{"compound": "MgBe2P2", "space_group": "P-3m1", "system": "(11-20) surface, 10.9 Å film", "method": "PBEsol", "ionization potential [eV]": 4.74}
{"compound": "K2OsO2Cl4", "space_group": "I4/mmm", "system": "(101) surface plane, 21.7-Å-thick slab", "method": "HSE06", "ionization potential [eV]": 7.16}
{"compound": "vanadyl difluoride", "space_group": "Imm2", "system": "sheet, 2L", "method": "LDA+U", "ionization potential [eV]": 7.87}
{"compound": "Mg2Zn3S4Se", "space_group": "I-4m2", "system": "(100) surface plane, 5.8-Å-thick slab", "method": "optPBE-vdW", "ionization potential [eV]": 5.89}
{"compound": "calcium zirconium oxide", "space_group": "R-3", "system": "(10-11) surface plane, 9.2-Å-thick slab", "method": "r2SCAN", "ionization potential [eV]": 5.39}
{"compound": "Ca2NCl", "space_group": "P63/mmc", "system": "(11-20) surface, 5.4 Å film", "method": "r2SCAN", "ionization potential [eV]": 2.95}
{"compound": "RbScO2", "space_group": "I-42d", "system": "(110) surface plane, 10.5-Å-thick slab", "method": "PBEsol", "ionization potential [eV]": 4.34}
{"compound": "CaSb2F12", "system": "neutral F monovacancy (site 5 of 6) in a sheet, 30 atoms per supercell", "method": "PBEsol", "remark": "doubtful", "ionization potential [eV]": 7.70}